Computed values

formula; symmetry; functional; ρ_calc [g/cm³]; decomposition energy ΔEd (compound minus competing phases) [meV atom⁻¹]; E_coh [eV per atom]
Si₃O₆I; R3̄m; DFT (r2SCAN); 2.94; 21; 5.93